First-principles data

WC gives Ag$_{3}$ZnIn$_{8}$ (No. 221) a density of states within about 0.4 eV of the Fermi energy of 0.401 states/eV per atom.
r2SCAN meta-GGA predicts that BaSr$_{2}$Cu (No. 166) has a cell volume per atom of 47.0 Å³/atom.
HSE06 hybrid DFT gives a neutral Pd-on-Al antisite (PdAl) in PdNi$_{3}$Ga$_{3}$Al (No. 146) (32-atom cell) a density of states within about 0.4 eV of the Fermi energy of 0.339 states/eV per atom.
DFT (PBEsol) gives FePtNi$_{6}$ (No. 187) a formation energy from the elements of -0.05 eV atom⁻¹.